{"compound": "(0001) face of ruthenium with 25% of its hcp hollows filled by oxygen in a 2×2 superstructure", "system": "surface O atom (bonded to 3 Ru, and to Si of the adsorbate; 0.2 Å above the adsorbate-free surface's top heavy atom) beside reacted SiH(NMe2)3 (split into C6H18N3Si (on O) and H (on Ru)), coverage 0.99 per nm²", "method": "r²SCAN+rVV10", "remark": "other products may be lower", "length of the shortest oxygen–ruthenium bond [angstrom]": 2.14, "longest O–Ru bond length [angstrom]": 2.16, "length of the O-Si bond to the adsorbed species [angstrom]": 1.67}